Computed values

RPBE-D3//r²SCAN+rVV10 run on atomic Cl adsorbed on α-cristobalite SiO2(101) with 2.4 OSiMe3 and 2.4 OH per nm², coverage 0.61 per nm² (remark: not checked against measurements; one of several forms of this termination; at best metastable, as a reacted form is lower in r2SCAN+rVV10) finished: adsorption energy (negative if bound) = -0.54 eV, adsorption energy (against half a free Cl2 molecule) = 0.76 eV
r²SCAN+rVV10 run on SiH3(NMe2) adsorbed on Si(111), with one Cl on each top Si atom, coverage 0.87 per nm², intact (remark: not checked against measurements) finished: adsorption energy (negative if bound) = -0.34 eV
rev-vdW-DF2//r²SCAN+rVV10 run on SiMe4 adsorbed on amorphous Si3N4 with 4.3 NH2 and 4.3 NH per nm², coverage 0.86 per nm², intact (remark: not checked against measurements; one small patch, and a learned potential made the glass; the surface is metastable, as it has a lower form) finished: adsorption energy (negative if bound) = -0.41 eV
RPBE-D3//r²SCAN+rVV10 run on HCl adsorbed on fluorinated α-Al2O3(0001), with 15.3 bridging F per nm², coverage 0.73 per nm², intact (remark: not checked against measurements) finished: adsorption energy (negative if bound) = -0.17 eV
HSE06-D3//r²SCAN+rVV10 run on SiH2(NMe2)2 adsorbed on fluorinated monoclinic HfO2(-111), with 18.3 F per nm², coverage 0.76 per nm², intact (remark: not checked against measurements; the surface is metastable, as it has a lower form; a bond of the surface opens) finished: adsorption energy (negative if bound) = -1.35 eV
RPBE//rev-vdW-DF2 run on MoF6 adsorbed on Mo(110) precovered with 10.7 F per nm², 1.12 nm² cell (remark: the same calculation in rev-vdW-DF2 missed its lab check on clean surfaces; the layer rearranges into a higher form than its reference, and a lower one may exist; the layer has a lower arrangement that the search missed) finished: adsorption energy (negative if bound) = -0.54 eV, change in adsorption energy from the clean surface (positive if weaker) = 0.92 eV